Ta4Nb3Co6 in R-3m | r²SCAN | density: 12.2 g/cm³
Al4Fe2Si5O18 in Cccm, No. 66 | r2SCAN+U | density: 2.72 g/cm³; vs measured: density 2.77 g/cm³ (sekaninaite, orthorhombic)
CrCuP2Se6 in C2, No. 5 | r2SCAN+rVV10 | density: 4.88 g/cm³
Ir2PdS4 in Pnma, No. 62 | r²SCAN | density: 8.49 g/cm³
AlCu2Sr2 in R-3m, No. 166 | r2SCAN+rVV10 (remark: elastically unstable) | density: 3.81 g/cm³
In2ZnRh4Ni in P4/mmm, No. 123 | r²SCAN | density: 10.8 g/cm³
Co3NiCs2F12 in C2/m, No. 12 | r2SCAN+U | density: 4.40 g/cm³
Cu3Er2CsSe5 in Cmcm, No. 63 | r²SCAN | density: 6.80 g/cm³
SnAu2ZnTe4 in I-42m, No. 121 | r2SCAN+rVV10 | density: 7.28 g/cm³
Rb2Si2O5 in C2/c | r²SCAN | density: 3.24 g/cm³; vs measured: Rb2Si2O5 (amorphous): density 3.275 g/cm³
Rh5PdSe8 in F-43m, No. 216 | r²SCAN (remark: elastically unstable) | density: 7.49 g/cm³
PbNaBrF2 in P4mm, No. 99 | r²SCAN | density: 5.12 g/cm³
SnVF5 in Immm | r2SCAN+U | density: 3.87 g/cm³
Sn2GaIn in P4/mmm, No. 123 | r²SCAN (remark: elastically unstable) | density: 6.99 g/cm³
Al3Pd2RhHf3 in P-62m, No. 189 | r²SCAN | density: 10 g/cm³
SrAlP2O8 in P-3m1, No. 164 | r²SCAN (remark: elastically unstable) | density: 3.37 g/cm³
Pd6NiSb2 in R-3m, No. 166 | r²SCAN (remark: elastically unstable) | density: 10.6 g/cm³
AuYBaTeSe2 in Cmcm, No. 63 | r2SCAN+rVV10 (remark: elastically unstable) | density: 6.80 g/cm³
Ba2Pd in Pnma | r²SCAN (remark: elastically unstable) | density: 5.56 g/cm³
AlCa5 in Pnma, No. 62 | r²SCAN | density: 1.64 g/cm³
Ga3Ir4ScY2 in P-4m2, No. 115 | r²SCAN | density: 10.7 g/cm³
NaLaP2O7 in Pnma | r²SCAN | density: 3.80 g/cm³; vs measured: density 3.81 g/cm³ (single crystal, calculated from X-ray cell, X-ray diffraction)
ReMn3O6 in P1, No. 1 | r2SCAN+U | density: 6.75 g/cm³
Bi3Ag in Imm2, No. 44 | r2SCAN+rVV10 | density: 10.6 g/cm³
Ag3PF8 in C222, No. 21 | r2SCAN+rVV10 | density: 4.69 g/cm³
GaCo4Zr in F-43m, No. 216 | r²SCAN | density: 8.35 g/cm³
In3La5Br in P6_3/mcm, No. 193 | r²SCAN | density: 6.38 g/cm³
Zr2P2O12Se in Cc, No. 9 | r²SCAN | density: 3.18 g/cm³
Al4Ga3CuBa2 in P-4m2, No. 115 | r²SCAN | density: 4.92 g/cm³
Co6TmGe6 in P6/mmm, No. 191 | r²SCAN | density: 9.29 g/cm³
ScPTe in Pmmn, No. 59 | r2SCAN+rVV10 | density: 5.00 g/cm³
MnNi14Al in P4/mmm | r²SCAN | density: 8.67 g/cm³